DFT results

Formula & Symmetry & Case & Functional & Remark & Result \\
\hline
amorphous multicomponent oxide with In, Ga and Zn cations in a mole ratio of 2:3:1 & - & Ga atom (bonded to 5 O; 3.78 Å from the defect) at interstitial H (charge -1; as a hydroxyl; nearest metals Ga at 2.5 Å, In at 2.6 Å, In at 2.7 Å, In at 3.0 Å and In at 3.2 Å) & r2SCAN & such values missed their lab check; a learned potential made the glass; it may ionize in a larger cell; metals trap two of the electrons, and in HSE06 such forms are almost never as stable as charge +1; the sign means little, as η is near 1 & quadrupole coupling C_Q of ⁷¹Ga -6.5 MHz; field-gradient asymmetry η 0.92 \\
TiH2I2···SiH3I product complex formed by gas-phase ligand exchange between TiHI3 and SiH4 & - & singlet state & ωB97X-D3(BJ) & - & entropy at 298 K and 1 bar relative to the separated reactants -121.4 J/(mol K); total Hirshfeld charge on the first reactant's atoms -0.07 e \\
rutile GeO2 & - & point defect Ru_Ge, charge 0, spin 1, about D2h symmetry, nucleus: Ge with 6 O at 1.86 to 1.92 Å, 2.91 Å from the atom with the most spin, mean of 2 alike & PBEsol on HSE06 geometries & - & quadrupole coupling eQVzz/h of ⁷³Ge -20.9 MHz; net spin on the atom (in its Voronoi cell) -0.002 electrons \\
adsorbed H atom on the Si-terminated CoSi2(111) surface precovered with 9.0 Cl atoms/nm² & - & surface cell area 1.12 nm² & r2SCAN+rVV10//rev-vdW-DF2 & the same calculation in rev-vdW-DF2 missed its lab check on clean surfaces; the surface itself rearranges; may include a further rebuilding of the surface & formation energy (against H2(g)) -0.35 eV; change in adsorption energy from the clean surface (positive if weaker) 0.15 eV \\
S vacancy near the interface of an amorphous HfO2 layer on a MoS2 monolayer & - & 1.5 Å into the monolayer MoS2 from interface 2, total charge 0, reaction: the S vacancy + H2 → 2 H on its cations & HSE06+D3(BJ) + transition-state theory with a kT/h prefactor & one path at one site in one model; a lower spin state wasn't relaxed; not checked against measurements & log10 of the zero-point-corrected forward rate per second (at 125 °C) 6.0; log10 of the zero-point-corrected forward rate per second (at 400 °C) 9.1; log10 of the zero-point-corrected reverse rate per second (at 125 °C) -0.3; log10 of the zero-point-corrected reverse rate per second (at 400 °C) 5.3 \\
beta-Si3N4 & - & Ge_Si-C_Si pair, ground-state configuration in each charge state & r2SCAN & not checked against measurements & transition level above valence band (-1/-2) 3.61 eV; pressure coefficient of the transition level's height above the valence band (-1/-2) 16 meV/GPa; pressure coefficient of the transition level's depth below the conduction band (-1/-2) -2 meV/GPa \\
additional H atom in a-W36Si14N50 & - & in one cell, at the most stable site, with nearby atoms N 1.03, Si 2.23, W 2.63 Å away & r2SCAN & a learned potential made the glass & vibrational frequency of H in the fixed host (lowest of three modes) 737 cm⁻¹; vibrational frequency of H in the fixed host (middle of three modes) 1094 cm⁻¹; vibrational frequency of H in the fixed host (highest of three modes) 3281 cm⁻¹ \\
Cu(111) (clean surface) & - & F atom (bonded to Nb; F-Nb 1.89 Å; one of 4 alike) of intact adsorbed NbF5, coverage = 1.14/nm2 & PBEsol ΔSCF on r2SCAN+rVV10 geometries & not checked against measurements & core-level F 1s binding-energy shift (relative to F bonded to Nb in gaseous NbF5, a mean over 5 such atoms, after adding the adsorbate-free surface's work function) -3.40 eV \\
Pt(CH2CHCH2)(CH2CHCH)/Pt(111) & - & - & rev-vdW-DF2 & this method missed its lab check & formation energy (against Pt(s), CH4(g) and H2(g)) 4.77 eV \\
a-In-Zn-O (cation ratio In:Zn = 2:1) & - & In atom (bonded to 6 O; 3.82 Å from the defect) at an O vacancy (charge 0; the missing O was bonded to 2 In and 1 Zn; nearest metals In at 1.5 Å, In at 1.9 Å, Zn at 2.1 Å, Zn at 3.6 Å and In at 3.6 Å) & r2SCAN & such values missed their lab check, which had only other elements; a learned potential made the glass; includes a lasting rearrangement of the glass & quadrupole coupling C_Q of ¹¹⁵In -265 MHz; field-gradient asymmetry η 0.57 \\
HfSiO4 & I41/amd & interstitial W & r2SCAN with HSE06 band edges & a lower state may be missing; spin-orbit coupling matters here, and is left out; less sure for a partly filled d or f shell; an unsure finite-size correction; a charge may not be stable; the host's gap may be too narrow & transition level above valence band (+5/+4) 2.51 eV; transition level below conduction band (+5/+4) 4.74 eV; transition level above valence band (+4/+3) 2.62 eV; transition level below conduction band (+4/+3) 4.63 eV \\
an extra W atom in hydrogenated amorphous silicon, with 10% H & - & charge 0, mean over cells' lowest sites & r2SCAN & not checked against measurements; a learned potential made the glass & solution energy (against bulk W) 0.23 eV; solution energy (against a free W atom) -7.70 eV \\